1. lithium barium strontium antimonide (Li2BaSrSb2) (space group P-3m1, #164), (11-20) slab, 7.2 Å film: r2SCAN+D3(BJ)-ATM ionisation energy 3.62 eV